When HfTi3N5 in Cmcm is calculated with GGA-PBEsol, the shear modulus is 164 GPa and the Young's modulus is 409 GPa.
We ran LDA on monoclinic Ge₂Ir₃Te in No. 14 and found that its shear modulus is 67 GPa and its Young's modulus is 180 GPa.
When monoclinic AgAuZn₂ in No. 4 is calculated with r²SCAN, the shear modulus is 21 GPa and the Young's modulus is 58 GPa.
We ran r²SCAN+U on monoclinic CsCuO₃ in No. 14 and found that its shear modulus is 6 GPa and its Young's modulus is 15 GPa.
We ran r²SCAN on CsTiWO4(AsO4) in P3 and found that its shear modulus is 17 GPa and its Young's modulus is 39 GPa.
We ran r²SCAN on cubic MoW₃ in No. 225 and found that its shear modulus is 153 GPa and its Young's modulus is 395 GPa.
When hexagonal Cu₄Hf₃Si₂ in No. 189 is calculated with r²SCAN, the shear modulus is 90 GPa and the Young's modulus is 227 GPa.
When rhombohedral GaSSi in No. 166 is calculated with r²SCAN+D4, the shear modulus is 27 GPa and the Young's modulus is 67 GPa.